DFT results

C1 (CaF2-type) CoSi2 with Sn substituted on Si sites at the Σ11 (113)[1-10] symmetric tilt grain boundary, lowest-energy site, one solute atom per 0.94 nm² / DFT (r2SCAN) / nearest Co neighbor distance of the Sn solute: 2.50 Å / nearest Si neighbor distance of the Sn solute: 2.70 Å / Voronoi cell volume of the Sn solute: 16.6 Å3
β-silicon nitride, Sb_Si center, defect charge of -1 / DFT (r2SCAN) (remark: such values missed their lab check) / initial-state chemical shift of the Si 2p binding energy with respect to the defect-free host, averaged over 2 atoms located 3.0 Å from the center of the defect: -0.49 eV / initial-state ΔBE(N 1s) vs. defect-free crystal (single atom at r = 3.6 Å from defect center): -0.23 eV / initial-state ΔBE(Si 2p) vs. defect-free crystal (single atom at r = 3.6 Å from defect center): -1.47 eV / initial-state ΔBE(N 1s) vs. defect-free crystal (single atom at r = 3.7 Å from defect center): -0.76 eV / initial-state ΔBE(Si 2p) vs. defect-free crystal (single atom at r = 3.7 Å from defect center): -1.49 eV / initial-state ΔBE(N 1s) vs. defect-free crystal (single atom at r = 4.1 Å from defect center): -0.71 eV
amorphous In2O3, O atom (bonded to 4 In; to 3 In without the defect; 3.27 Å from the defect) at interstitial H (charge -1; as a hydroxyl; nearest metals In at 2.4 Å, In at 2.5 Å, In at 2.6 Å, In at 2.8 Å and In at 3.1 Å) / DFT (r2SCAN) (remark: not checked against measurements; a learned potential made the glass; the structure isn't a minimum in HSE06; metals trap two of the electrons, and in HSE06 such forms are almost never as stable as charge +1; includes a lasting rearrangement of the glass; without the cell's charged background, about 0.2 eV higher per unit of positive charge; with the core hole its sign may differ) / O 1s XPS binding energy shift (initial-state approximation) referenced to the mean of all O sites in the defect-free film: -0.08 eV / initial-state ΔBE(O 1s) vs. the same atom without the defect: 0.16 eV
amorphous HfO2 surface with an OH density of 6.7 nm⁻², tetrakis(ethylmethylamido)hafnium adsorbed on a full inhibitor layer of acetylacetone (enol) (bound by Hacac + OH* → C5H7O2* + H2O; 3.3 per nm²), less one molecule per cell,, 1.19 nm² supercell, gas pressure 10 Pa / transition-state theory on r2SCAN+rVV10 (remark: not checked against measurements; crowded by its periodic images; one patch of a glass that a learned potential made; with estimated vibrations) / log10 θ_eq of the intact molecule at 250 °C, neglecting reactions: -8.1
the reaction AlH2I* → AlHI* + H* on Cu(111) / harmonic transition-state theory on rev-vdW-DF2 (remark: this method missed its lab check on barriers; an adsorbate has partly split) / log10 of the backward rate constant in site⁻¹ s⁻¹ at 300 °C and unit coverages: 11.7
Si2H6 adsorbed at the bare (10-10) facet of AlN, coverage 1.08 per nm², reacted: split into Si2H4 (on N) and 2 × H (on Al), 2 Si-H bonds opened / HSE06-D3//r2SCAN+rVV10 (remark: not checked against measurements; other products may be lower) / reactive adsorption energy E_ads vs. gas-phase adsorbate (more negative = stronger binding): -4.79 eV
borosilicate glass with a 4:15 molar ratio of boron to silicon (model composition Si30B8O72), reaction B-O + HF → B-F + H-O of one molecule with one B-O bond, mean from a sample of 3 typical bonds / r2SCAN on r2SCAN+rVV10 geometries (remark: barely checked against measurements; the glass is a bond-switching model; probably about 0.2 eV too low, to judge by coupled cluster on molecules; at some sites the attacked bond doesn't fully break) / E_TS (vs. free gas + empty glass): 0.77 eV / activation energy relative to the molecule's lowest-energy state next to the bond: 1.09 eV
amorphous SiO2 with 4.1 OH per nm², MoO2Cl2 adsorbed on a full inhibitor layer of benzotriazole (bound by benzotriazole + OH* → C6H4N3* + H2O; 2.1 per nm²), 1.45 nm² cell / transition-state theory on rev-vdW-DF2//r2SCAN+rVV10 (remark: not checked against measurements; one patch of a glass that a learned potential made; the slab has a lower form; with estimated vibrations) / Arrhenius E_a for molecular desorption at 400 °C: 0.93 eV / log10[k_des,mol (s⁻¹)] at 250 °C: 8.3 / log10[k_des,mol (s⁻¹)] at 400 °C: 10.3 / log10[k_des,mol (s⁻¹)] at 550 °C: 11.6
α-aluminum oxide, O_i-O_i pair, lowest formation energy configuration for each q / hybrid DFT (HSE06) (remark: the supercell may bias an open shell's anisotropy; not checked against measurements) / E_f(strained) − E_f(unstrained) for q = +2 at E_F = E_VBM, hydrostatic ΔV/V_0 = -1.5%: 562 meV / E_f(strained) − E_f(unstrained) for q = +2 at E_F = E_VBM, hydrostatic ΔV/V_0 = +1.5%: -549 meV / formation enthalpy change of the defect in charge state +2 with -2% equibiaxial strain in the (001) plane, Fermi energy at the valence-band edge: 1369 meV / formation enthalpy change of the defect in charge state +2 with +2% equibiaxial strain in the (001) plane, Fermi energy at the valence-band edge: -895 meV / ΔE_form (-1% strain, uniaxial stress ∥ [100], q = +2, E_F at VBM, most stable orientation): 197 meV / ΔE_form (+1% strain, uniaxial stress ∥ [100], q = +2, E_F at VBM, most stable orientation): -209 meV
interstitial H in amorphous In-Ga-Zn oxide (In:Ga:Zn = 2:1:2), 161-atom sample no. 6 / DD-PBE0 + transition-state theory with r2SCAN prefactors (remark: a learned potential made the glass; the activation energy is too high, to judge by measurements) / effective activation energy of defect diffusion, charge state +1, 100 to 400 °C: 1.35 eV / common logarithm of the pre-exponential diffusion constant D₀ in cm² s⁻¹, charge state +1, 100 to 400 °C: -1.5
the reaction MoH2Cp2* → MoHCp2* + H* on Si-terminated tetragonal MoSi2(112) / rev-vdW-DF2 (remark: this method puts whole depositions too far uphill) / energy of reaction with all species adsorbed separately: -0.91 eV
formation of the OH⁺ fragment ion via e⁻ + Au(OH) → Au + OH⁺ + 2e⁻ in the gas phase / B2GP-PLYP-D3(BJ)//ωB97X-D3(BJ) (remark: not checked against measurements) / 0 K thermochemical limit for the reaction: 15.24 eV
amorphous In-Ga mixed oxide with a molar In-to-Ga ratio of 1:1, O atom (bonded to 1 In and 2 Ga at 1.81 to 2.34 Å), defect-free, melt-quenched sample 4 / HSE06 on r2SCAN geometries (remark: such values missed their lab check; a learned potential made the glass) / oxygen-17 quadrupolar coupling C_Q: 5.88 MHz
Σ59 (553)[1-10] symmetric tilt grain boundary in bcc Mo / RPBE (remark: the same calculation in r2SCAN missed its lab check) / GB energy: 1.915 J m⁻²
the gas-phase dissociation Rh(chd)⁻ → Rh⁻ + chd, chd: 1,3-cyclohexadiene / ωB97M-V//ωB97X-D3(BJ) (remark: not checked against measurements; an atom's spin-orbit lowering may be too small) / 0 K dissociation energy: 1.28 eV
bare W(110), reaction [CHO2]* + MoCl5 → Cl* + [CHO2]MoCl4* at a full inhibitor layer of HCOOH (bound by HCOOH → CHO2* + ½ H2; 7.4 per nm²), 1.48 nm² cell / rev-vdW-DF2//r2SCAN+rVV10 (remark: not checked against measurements) / TS energy relative to separated reactants: -0.18 eV / activation barrier relative to the adsorbed state: 1.50 eV / reaction energy with the products still adsorbed, referenced to the separated reactants: -1.14 eV
CCC* → C2* + C* on Si-terminated PtSi(011) (b < a < c setting) / rev-vdW-DF2 (remark: not checked against measurements; the surface itself rearranges) / energy of reaction with all species adsorbed separately: 1.85 eV
InGaZnO4 in the amorphous phase, O atom (neighbours Ga at 1.95 Å (which has 5 O), Zn at 2.01 Å (5 O), Zn at 2.06 Å (3 O), Zn at 2.07 Å (4 O), In at 2.42 Å (6 O); 2.46 Å from the defect) at an O vacancy holding two H (charge +1; as two H on metals; the missing O was bonded to 1 Ga and 3 Zn; nearest metals Zn at 1.8 Å, Zn at 1.9 Å, Zn at 2.6 Å, Ga at 3.1 Å and In at 3.4 Å) / DFT (r2SCAN) (remark: a learned potential made the glass; the structure isn't a minimum in HSE06; this form is never the stable one in HSE06) / oxygen-17 isotropic hyperfine coupling (HFC): -33.2 MHz / smallest-magnitude ¹⁷O A-tensor principal component: -12.4 MHz / intermediate-magnitude principal value of the ¹⁷O hyperfine tensor: -12.8 MHz / largest-magnitude principal value of the ¹⁷O hyperfine tensor: -74.5 MHz
gaseous isopropoxodimethylgallium (GaMe2(OiPr)), C atom (bonded to H, O and 2 C), isolated gas-phase molecule / r2SCAN on r2SCAN+rVV10 geometries / ground-state partial charge on C from Bader analysis: 0.56 e / Bader charge on C in the core-hole state, including the charge of the hole: -0.55 e
bare Ru(0001), reaction SiMe3(OMe) → C4H11OSi* + H* (by C-H scission; SiMe3(OMe) = methoxytrimethylsilane), 1.01 nm² cell, gas at 10 Pa / transition-state theory on optB88-vdW//r2SCAN+rVV10 (remark: r2SCAN+rVV10 missed its lab check on sticking probabilities; assumes that the H is carried off) / log10 of the site-normalised net rate (s⁻¹) at 150 °C, parallel reactions not considered: 3.3 / log10 of the site-normalised net rate (s⁻¹) at 250 °C, parallel reactions not considered: 2.4 / log10 of the site-normalised net rate (s⁻¹) at 350 °C, parallel reactions not considered: 1.8 / log10 of the site-normalised net rate (s⁻¹) at 450 °C, parallel reactions not considered: 1.4
surface reaction BN(ads) → B(ads) + N(ads) on Al/Sc-terminated Al3Sc(111) / harmonic transition-state theory on rev-vdW-DF2 (remark: this method missed its lab check on barriers; the surface itself rearranges; an adsorbed atom has sunk below the surface) / log10 of the backward rate constant in site⁻¹ s⁻¹ at 300 °C and unit coverages: 6.7
reaction Hf(cyclo[CCHCHCHCH])* → Hf* + cyclo[CCHCHCHCH]* on Si-terminated HfSi(210) (axes b < c < a) / rev-vdW-DF2 (remark: this method puts whole depositions too far uphill) / energy of reaction with all species adsorbed separately: 1.18 eV
4H-silicon carbide (space group P63mc), As_Si-F_i pair, lowest formation energy configuration for each q / DFT (r2SCAN) (remark: not checked against measurements) / lowest principal elastic dipole moment at charge 0 (positive sign: defect expands the lattice): 14.2 eV / intermediate eigenvalue of the elastic dipole tensor in charge state 0 (positive for lattice expansion): 15.4 eV / largest eigenvalue of the defect force-dipole tensor at charge 0 (positive when the defect expands the lattice): 16.2 eV
one Ne atom on free-standing monolayer 1T-HfS2 with one S vacancy in the upper face / HSE06-D3(BJ) on r2SCAN+rVV10 geometries (remark: r2SCAN+rVV10 missed its lab check on the few such cases measured; partly strain, at r2SCAN+rVV10's lattice constant) / permeation TS energy (gas-phase reference): 3.64 eV / barrier to pass through the sheet from its physisorption well on the upper side: 3.70 eV